Task: estimate the rev-vdW-DF2 result for the reaction ScCp2Cl* → ScCpCl* + (Cp)* on Al/Sc-terminated Al3Sc(111) (remark: DFT didn't follow the whole path).
Answer: Sc-C bond length in the transition state (breaking bond) 2.44 Å, TS imaginary mode frequency with a frozen slab (absolute value) 76 1/cm, net adsorbate charge at the transition state from Bader analysis -0.34 e and ZPE correction to the forward barrier -0.05 eV